Computed values

* water attack on the SiN_x model cluster Si(NH2)(OH)2-N(SiH3)2 in the aqueous phase with rupture of the Si–N bond, 3 additional explicit water molecules, pure water, associative mechanism: ωB97M-V/SMD//B3LYP-D4 (remark: this method missed its lab check) G_rel of the reactant complex (RC) at 25 °C, with the infinitely separated reactants set to zero 19.6 kJ mol⁻¹, ΔG(separated reactants → TS1) for Si-O formation with 2 H transfers at 25 °C 64.9 kJ mol⁻¹, G(first intermediate, adduct) − G(separated reactants) at 25 °C 5.3 kJ mol⁻¹, relative free energy at 25 °C of the adduct formed as the second intermediate, with the sum of the isolated reactants set to zero 61.8 kJ mol⁻¹, ΔG of the product complex vs. separated reactants (25 °C) -32.5 kJ mol⁻¹
* H at an interstitial site in amorphous Ga-Zn oxide (Ga:Zn = 1:5 at. ratio), averaged over 5 sites with the hydroxyl O coordinated by 1 Ga and 2 Zn, E_F at the CBM, referenced to ½H2: HSE06 (remark: a learned potential made the glass; not checked against measurements) E_form, charge state +1 -0.21 eV
* gas-phase dissociation Si(iPr)F2⁺ → Si(iPr)F + F⁺: ωB97M-V//ωB97X-D3(BJ) (remark: not checked against measurements) dissociation energy (T = 0 K) 15.23 eV
* C at the Ir(111)/TiN(001) coincidence interface, 1 solute per 1.02 nm², 16:11 surface unit cell match, twist angle 4.3°, TiN strain 3.6% and 0.3%: RPBE (remark: the same calculation in r2SCAN missed its lab check; an idealized interface, with no sites tried inside the TiN) Rice-Wang change in work of separation per solute atom, solute on the TiN fracture surface (negative if embrittling) 1.83 eV
* CH4 adsorbed on Si(111) with monolayer CH3 termination of the top Si atoms, intact molecule, surface coverage 0.87 nm^-2: r2SCAN+rVV10 q_ads (Bader, net) 0.00 e, vacuum level shift ΔE_vac due to adsorption -0.01 eV
* bare RuAl(110), Cl atom (bonded to Al and 2 Ru of the surface) of reacted MoCl5 (split into Cl4Mo (on Al and Ru) and Cl (on Al and Ru)), coverage 1.00 per nm²: r2SCAN ΔSCF on r2SCAN+rVV10 geometries (remark: not checked against measurements; other products may be lower) Cl 2p3/2 XPS chemical shift referenced to Cl bonded to H in the free HCl molecule after addition of the adsorbate-free surface's work function -3.68 eV, Cl 2p3/2 CLS in the initial-state approximation, relative to Cl bonded to H in gas-phase HCl, after addition of the adsorbate-free slab's work function 0.68 eV, final-state effect on the Cl 2p3/2 core-electron binding energy shift from Cl bonded to H in gaseous HCl, with energy scales aligned by adding the adsorbate-free surface's work function -4.36 eV
* wurtzite-type CoO(0001) surface with a bridging OH coverage of 5.7 nm⁻² (model of the native oxide of Co), reaction Ru(tmm)(CO)3 → C7H5O3Ru* + H* (by C-H scission, and then H2O leaves to the gas; Ru(tmm)(CO)3 = tricarbonyl(trimethylenemethane)ruthenium) at a full inhibitor layer of acetylacetone (enol) (bound by Hacac + OH* → C5H7O2* + H2O; 2.8 per nm²), less one molecule per cell,, 1.40 nm² slab cell, gas phase at 10 Pa: transition-state theory on HSE06-D3(BJ)//r2SCAN+rVV10 (remark: not checked against measurements; an unconfirmed saddle; other bonds change too; with estimated vibrations) Arrhenius parameter E_a for the rate constant from the adsorbed state at 250 °C 0.71 eV, log10 of the surface reaction rate constant relative to the adsorbed state, k in s⁻¹, T = 250 °C 5.7, log10(k_−1/s⁻¹) for the reverse step at 250 °C 11.3, log10 of the probability of reaction per gas-surface collision at 250 °C -8.7
* a-Al2O3 with OH coverage of 7.2 nm⁻², C atom (bonded to 2 O and C) of intact adsorbed acetic acid, θ = 0.90 nm⁻²: r2SCAN on r2SCAN+rVV10 geometries (remark: one small patch, and a learned potential made the glass; the surface is metastable, as it has a lower form) ground-state QTAIM charge of C 1.62 e
* low-density amorphous InGaZnO4 (5.24 g/cm³) with one O atom replaced by N, O site originally coordinated by two Zn (1.86, 1.89 Å) and one In (2.05 Å), Fermi level at the CBM, referenced to ½N2 and ½O2: HSE06 (relaxed in HSE06) (remark: a learned potential made the glass; not checked against measurements, and a related check on crystals missed; one site in one model) E_form, charge state +1 5.74 eV, E_form, charge state 0 4.32 eV, E_form, charge state -1 3.67 eV
* thermal ALD of Ru on Ru(0001) from RuH2(PF3)4, then HCOOH, doses: 10 Pa for 2 s then 100 Pa for 10 s, with 5 s purges: a mean-field microkinetic model on r2SCAN+rVV10//rev-vdW-DF2 (worse than guessing on published processes) (remark: this model missed its lab check; no growth of Ru; that may be false, as this functional puts deposition too far uphill; not yet steady) net Ru GPC at 200 °C 0.15 atoms/nm²
* gas-phase reaction W(NtBu)2(NH2)2 → W(NtBu)2(NH2) + NH2: r2SCAN-D4//PBE0-D3(BJ) (remark: not checked against measurements) BDE at 298 K 387.6 kJ mol⁻¹
* Al0.25Ga0.75N with Si3N4 films on its polar faces, N atom (bonded to 2 Si at 1.72 Å and 1 Ga at 1.89 Å; 4.9 Å from the defect's centre; 1.1 Å into the amorphous Si3N4 from the interface at the metal face (0001) of Al0.25Ga0.75N) at interstitial H (charge -1; 4.9 Å into the amorphous Si3N4 from the interface at the metal face (0001) of Al0.25Ga0.75N) in a stack: PBEsol ΔSCF on HSE06 geometries (remark: atoms' shifts narrowly missed their lab check; one small model of the interface; includes this model's interface dipole) ΔBE(N 1s) vs. the interior average of defect-free Al0.25Ga0.75N -0.77 eV, initial-state part of ΔE_B(N 1s) w.r.t. the mean E_B of interior sites in Al0.25Ga0.75N with the defect absent -1.25 eV, final-state contribution to the N 1s binding-energy shift relative to the mean line inside defect-free Al0.25Ga0.75N 0.48 eV
* dissociation of TaCl5 into TaCl4 and Cl in the gas phase: r2SCAN-D4//ωB97X-D3(BJ) (remark: not checked against measurements) BDE at 0 K 3.77 eV
* (101) ZrAl3 surface in I4/mmm, outer planes as cut: Al/Al/Al/Al at depths of 0.0/0.5/1.0/1.5 Å, number 2 by rising energy of 2 such terminations, which differ deeper down, axes: 4.0 × 4.0 × 17.3 Å: optB88-vdW//rev-vdW-DF2 (remark: not checked against measurements) work function 4.23 eV [observed: ZrAl3 (phase not stated): work function = 3.31 eV (1400 K, approximate)]
* gaseous ethanethiol (EtSH), C atom (bonded to 2 H, C and S), single molecule in vacuum: PBEsol ΔSCF on r2SCAN+rVV10 geometries C 1s photoelectron peak position on a vacuum-referenced binding-energy scale calibrated with one experimental line 291.58 eV, ΔBE(C 1s) vs. gas-phase CH4 (reference C bonded to 4 H) 0.74 eV
* alpha-quartz SiO2, As substituting for Si adjacent to F substituting for O, in the q = -2 charge state: r2SCAN Bader partial charge q on one oxygen atom lying 5.7 Å from the defect center -1.60 e
* isolated H adatom on clean β-Mo2N(001): r2SCAN+rVV10 (remark: not checked against measurements; the slab's magnetism may be an artefact) E_ads (vs. isolated atom, negative = bound) -2.823 eV
* gas-phase ion-pair formation e⁻ + AlH2Ph → AlH2⁺ + Ph⁻ + e⁻: CCSD(T)//ωB97X-D3(BJ) (remark: not checked against measurements) thermodynamic threshold (T = 0 K) 9.99 eV
* elementary step CH2C* → CH2* + C* on RhAl(110) with mixed Al/Rh termination: rev-vdW-DF2 (remark: this method missed its lab check) activation energy from the adsorbed reactant 2.19 eV
* amorphous HfO2 with 6.7×10¹⁴ F atoms/cm², ligand transfer F* + HI → I* + HF, which hands I to a top Hf atom (originally bonded to 5 F and 1 O), periodic surface cell, 1.19 nm² in area: RPBE//r2SCAN+rVV10 (remark: not checked against measurements; one patch of a glass that a learned potential made; the surface is metastable, as it has a lower form) adsorption energy before reaction (negative if bound) 0.07 eV, reaction energy from the separated reactants to the separated products 0.53 eV
* tetragonal polymorph of HfO2 (P42/nmc) with cerium replacing 6.25% of the host cations, film constrained in plane to the (001) net of the polar phase, biaxially strained by -3%, own lowest-energy orientation, alloy modeled by one Hf30Ce2O64 SQS: HSE06 on r2SCAN+rVV10 geometries (remark: not checked against measurements) computed energy band gap (counting any defect levels) 4.28 eV
* 0°-aligned H-MoTe2 homobilayer with the top layer's anions over the bottom layer's cations (AbA BcB), stacking sequence read from the bottom up, capital letters denote anions: HSE06-D3(BJ) on r2SCAN+rVV10 geometries (remark: not checked against measurements) potential step (top vacuum minus bottom vacuum) -51.1 mV
* polar orthorhombic (Pca21) Hf0.5Zr0.5O2 with Ba on 3.12% of the cation sites and compensating vacancies on 1.56% of the O sites, (001) film, in-plane biaxial strain 0%, a single quasi-random Zr16Hf15BaO63 configuration: PBEsol (remark: not checked against measurements) average low-frequency dielectric constant at constant strain 24.6, low-frequency dielectric constant along the growth direction at constant strain 25.8, average high-frequency dielectric constant ε_∞ 5.31, clamped static relative permittivity along a (long axis) 21.8, strain-clamped static dielectric constant ε_bb 26.3, static dielectric constant along the polar c axis at fixed strain 25.8
* bond scission of adsorbed MoH2 that gives MoH* and H* on molybdenum (111): RPBE//rev-vdW-DF2 activation energy from the adsorbed reactant 0.32 eV